{"compound": "Li₃TcO₅", "space_group": "P1̄", "method": "HSE", "calculated VBM–CBM gap [eV]": 2.8}
{"compound": "K₂PtPb", "space_group": "Cmcm", "method": "r²SCAN+rVV10", "net spin moment [μB per atom]": 0.1}
{"compound": "K₂LuYO₄", "space_group": "P2/m", "method": "r²SCAN", "E_form [eV atom⁻¹]": -3.0}
{"compound": "Ba₃AsO", "space_group": "Pnma", "method": "r²SCAN+rVV10", "density [g/cm^3]": 5.67, "decomposition energy ΔEd (compound minus competing phases) [meV per atom]": 91, "cohesive energy (E_coh) [eV atom⁻¹]": 4.26, "density of states at the Fermi level [per eV per atom]": 0.71}
{"compound": "Si: silicon with 4 C added, structure 65c88c", "method": "Our DFT code (PBEsol)", "ΔE vs. initial structure [eV]": -5.20}
{"compound": "EuRh₆Sb₄", "space_group": "P6̄m2", "method": "r²SCAN", "cell volume per atom [Å3/atom]": 18}
{"compound": "Cu2B3N3I2", "space_group": "P321", "system": "(0001) surface", "method": "r²SCAN+rVV10", "surface energy γ [J/m^2]": 0.1}
{"compound": "ThBi₂", "space_group": "P4/nmm", "method": "GGA-PBE", "E_form [eV atom⁻¹]": -0.5}
{"compound": "InGa₃N₄", "space_group": "P6₃mc", "method": "r²SCAN", "cell volume per atom [Å3/atom]": 12}
{"compound": "Au3In", "space_group": "Pmmn", "system": "(100) surface", "method": "r²SCAN+rVV10", "surface energy γ [J/m^2]": 1.1}
{"compound": "LiSr₂PdH₅", "space_group": "Pmmm", "method": "r²SCAN", "density [g/cm^3]": 4.33, "decomposition energy ΔEd (compound minus competing phases) [meV per atom]": 37, "cohesive energy (E_coh) [eV atom⁻¹]": 2.90, "density of states at the Fermi level [per eV per atom]": 0.21}
{"compound": "surface of H₃C–Si(O)–S–Si–OH dimer units strained to ε = +1.5%", "method": "Quantum ESPRESSO (PBE, equivalent core)", "ΔBE(Si 2p, right atom) [eV]": 1.36}